{"compound": "MnSe", "space_group": "R-3m", "observed": "MnSe (NaCl type, Fm-3m): band gap = 2.5 eV", "method": "PBE0", "calculated band gap [eV]": 3.2}
{"compound": "Cd3HgTe4", "space_group": "Cm", "system": "+1% biaxial strain in the (100) plane", "observed": "Cd0.75Hg0.25Te (alloy, F-43m): optical gap = 1.15 eV (film, electrodeposited as x = 0.72, annealed at 300 C with Hg loss, optical absorption)", "method": "GGA-PBEsol", "calculated band gap [eV]": 0.1}
{"compound": "Bi8Te9", "space_group": "R-3m", "method": "HSE06+D3(BJ)", "calculated band gap [eV]": 0.0}
{"compound": "WMoO6", "space_group": "Pmn21", "method": "HSE06@PBE", "calculated band gap [eV]": 3.0}
{"compound": "In3AlP2As2", "space_group": "Cm", "system": "+2% biaxial strain in the (001) plane", "method": "PW91", "calculated band gap [eV]": 0.4}
{"compound": "TiWCoAl5", "space_group": "P4/mmm", "method": "GGA-PBE", "calculated band gap [eV]": 0.0}
{"compound": "marcasite-type OsAs2", "observed": "optical gap = 0.9 eV (298 K, diffuse reflectance)", "method": "HSE06@PBE", "calculated band gap [eV]": 1.2}
{"compound": "WTiSiGe", "space_group": "Pmm2", "method": "r²SCAN", "calculated band gap [eV]": 0.0}